formula & symmetry & system & functional & result \\
\hline
K2NaI2Br & Immm & - & PBEsol+D3(BJ) & computed minimum direct band gap 3.689 eV \\
Cd$_{3}$BeTe$_{3}$S & Cm & - & HSE06 & computed minimum direct band gap 1.845 eV \\
SiSe$_{2}$ & Ibam & at 2 gigapascals & HSE06+D3 & computed minimum direct band gap 2.895 eV \\
Hf2GeS4Se2 & Cm & -1.5% uniaxial strain along [010] & HSE06+D3(BJ) & computed minimum direct band gap 1.127 eV; strain energy per atom 2.181 meV atom⁻¹; σ$_{uniaxial}$ (tensile > 0) -2.137 GPa \\